First-principles data

* AsGa₆P₃Sb₂ (P3m1), neutral V_Ga (site 4 of 6), supercell size: 36 atoms, reference: pure elements: DFT-r2SCAN (remark: doubtful) E_form 4.04 eV
* ordered LaIn₀.₇₅Ga₀.₂₅O₃ (P-1): DFT-r2SCAN effective mass of electrons 0.49 m_0
* Y4CS3 (I4/mmm): DFT-r2SCAN a 5.441 Å, lattice parameter c 10.91 Å, mass density 4.770 g/cm³, average nearest-neighbor distance 2.615 Å, minimum interatomic distance 2.434 Å
* As₄In₇PSb₂ (R3m), neutral V_In (site 7 of 7), 42-atom supercell: DFT-r2SCAN (remark: doubtful: the moment doesn't fit the electron count, so bands are partly filled on this k-mesh) net spin magnetisation per cell 1.891 μ_B, largest local magnetic moment (spin contribution) 0.521 μ_B
* Ir₆RhTi (Fm-3m): DFT-r2SCAN density of states N(E) averaged over approximately EF ± 0.4 eV 0.801 states/eV per atom
* Ga₃PdSn (P2₁/m): DFT-PBEsol elastic Debye temperature θD 215.6 K
* In4Ga3P7 (Cm), neutral Ga vacancy (site 2 of 3), 42-atom cell, from the pure elements: DFT-HSE06 (remark: doubtful: it includes the strain energy of another functional's geometry) E_form 5.44 eV
* Au₂DyIn (Fm-3m): DFT-r2SCAN magnetic moment 1.22 μB per atom
* ordered InGa₀.₅Al₀.₅Se₃ (C2/c): GW (G₀W₀@r²SCAN) calculated lowest direct bandgap 1.623 eV
* Ca3Ag3As2Sb (P-62m), (10-10) surface, 12.5 Å film: vdW-DF2 (remark: doubtful: it includes the strain energy of another functional's geometry) surface energy per unit area 0.79 J/m²
* HfS₂ (I4₁/amd), P_S, 1/16 substitution: PET-OMat-S (machine-learned potential) substitution energy E_sub 2.52 eV
* AlCo₂Hf₂Pt₂Zn (P-4m2), Cu_Zn, 1/4 substitution: DFT-PBEsol (remark: doubtful) net spin magnetisation per cell 9.093 μ_B
* AgRh₂Sn₂(100) surface (P4/mbm), film thickness 11.3 Å: DFT-HSE06 calculated bandgap 0.00 eV
* CrHf₆PbSn (P-6): rSCAN (remark: doubtful: it includes the strain energy of another functional's geometry) ΔEf -0.14 eV atom⁻¹
* C₆MoSi₂Ta₃ (P3m1), neutral V_C (site 2 of 6), 48-atom supercell: MGGAC density of states N(E) averaged over approximately EF ± 0.4 eV 0.393 states/eV per atom
* AlLa₃MgS₇ (P6₃), Se_S (site 3 of 3), 1/14 substitution: DFT-HSE06 (remark: doubtful: it includes the strain energy of another functional's geometry) substitution energy E_sub 0.38 eV